First-principles data

PET-OMat-S (machine-learned potential) run on (001) V4SiSe8 surface (F-43m, no. 216), film thickness 5.0 Å finished: γ_surf = 0.17 J/m^2
r²SCAN run on In3AlP3Sb (Cm, no. 8) finished: theoretical widest gap in the density of states around E_F = 0.738 eV, theoretical electronic gap between occupied and empty levels = 0.738 eV
rVV10 run on Sb4STe5 (Cm, no. 8), ultrathin sheet, thickness of 3 layers (remark: doubtful) finished: electron affinity (EA) = 4.53 eV
r²SCAN run on Au4Al (I4/m, no. 87), neutral antisite Al on the Au sublattice (AlAu), 25-site supercell finished: mean density of states in a window of roughly ±0.4 eV centred on E_F = 0.251 states/eV per atom
GGA-PBEsol run on Ta4V9 (R-3m, no. 166), Cr at the vanadium position (Cr(V)) (6-fold site), 1-in-36 replacement finished: mean density of states in a window of roughly ±0.4 eV centred on E_F = 1.115 states/eV per atom
SOGGA run on Sc5ZrAu4 (P4/mmm, no. 123) finished: mean density of states in a window of roughly ±0.2 eV centred on E_F = 0.918 states/eV per atom
HSE run on Ti5V7 (P-3m1, no. 164) finished: mean density of states in a window of roughly ±0.4 eV centred on E_F = 1.516 states/eV per atom
HSE run on Zr2S3Se, Cl at the S position (ClS) (site 1 of 3) in a sheet, 1-in-18 replacement (remark: doubtful: it includes the strain energy of another functional's geometry) finished: substitution energy = -0.09 eV
r2SCAN+rVV10 run on Ti5In4Al (P4/mmm, no. 123) finished: mean density of states in a window of roughly ±0.2 eV centred on E_F = 0.741 states/eV per atom
GGA-PBEsol run on VNbO4 (Cmm2, no. 35) finished: a-axis lattice constant = 6.569 angstrom, b-axis length = 6.660 angstrom, unit cell dimension c = 2.952 angstrom, volumetric mass density = 5.344 g/cm³, average nearest-neighbor distance ⟨d_NN⟩ = 1.951 angstrom, shortest interatomic contact = 1.932 angstrom
HSE06+D3 run on indium(III) sulfide (In2S3) (Cm, no. 8), ultrathin sheet, thickness of 3 layers (remark: doubtful) finished: IP = 6.75 eV
GGA-PBEsol run on Ca2Ru2O7 (Imma, no. 74), Ir at the Ru position (IrRu) (site 1 of 2), 1-in-8 replacement finished: a-axis lattice constant = 7.111 angstrom, b-axis length = 10.04 angstrom, unit cell dimension c = 7.360 angstrom, average distance from the dopant site to its 6 nearest neighbors = 1.939 angstrom, relative change in mean atomic volume = 0.284 %
HSE run on Sc2Se2Te (Immm, no. 71), Bi at the Te position (BiTe), 1-in-9 replacement finished: a-axis lattice constant = 3.979 angstrom, b-axis length = 5.364 angstrom, unit cell dimension c = 12.67 angstrom, average distance from the dopant site to its 4 nearest neighbors = 2.980 angstrom, relative change in mean atomic volume = 0.151 %
BEEF-vdW run on Hf2Zr2C (C2/m, no. 12) finished: mean density of states in a window of roughly ±0.4 eV centred on E_F = 0.806 states/eV per atom
PET-OMAD-S (machine-learned potential) run on Ba4AuPSeS (Pm) finished: cell volume per atom = 34.3 Å³ per atom
LDA run on InN (F-43m), Nb substituting for In, 1 in 16 (remark: doubtful) finished: total spin magnetic moment of the cell = 0.000 μB
rev-vdW-DF2 run on Sn2Ge2SSe7 (P3m1, no. 156), neutral antisite Ge on the Se sublattice (GeSe) (site 1 of 7), 36-atom cell, μ_i = μ_i(pure element) (remark: doubtful: a label or description may not fit the structure that was computed) finished: formation energy = 0.07 eV
r²SCAN run on Nb6RhNi (Pm-3), neutral Nb-on-Ni antisite, 32-atom cell finished: mean radial shift ⟨Δr⟩ of the defect's first neighbours (negative if inward) = 0.039 angstrom, largest displacement of a host atom = 0.040 angstrom
GGA-PBEsol run on YB2C (Pbam, no. 55) finished: mean density of states in a window of roughly ±0.4 eV centred on E_F = 0.205 states/eV per atom, Hill-averaged shear modulus G_H = 148.8 GPa, E_VRH = 353.2 GPa, Poisson's ratio (Voigt–Reuss–Hill average) = 0.187, longitudinal wave velocity of the polycrystalline aggregate = 8.930 km/s, polycrystalline shear wave velocity = 5.543 km/s
r2SCAN+rVV10 run on barium manganese fluoride (BaMnF4) (Cmc2_1, no. 36), (010)-oriented surface, film thickness 15.1 Å (remark: not the ground state; doubtful: it includes the strain energy of another functional's geometry) finished: γ_surf = 0.46 J/m^2
HSE run on (10-10) NiAs-type barium monoxide surface, film thickness 13.0 Å finished: theoretical E_g^dir = 1.771 eV; vs experiment: bulk BaO (NaCl type, Fm-3m): smallest direct gap = 3.98 eV (single crystal, 2 K, direct gap at X point)
HISS run on Sn4SbP2 (R-3m), (10-11) surface, 10.5 Å film finished: mean density of states in a window of roughly ±0.2 eV centred on E_F = 0.318 states/eV per atom
rev-vdW-DF2 run on AgCu4 (C2/m, no. 12) finished: theoretical band-gap energy = 0.00 eV
LAK run on NaLi3B4C4 (P-6m2, no. 187) finished: cell volume per atom = 8.3 Å³ per atom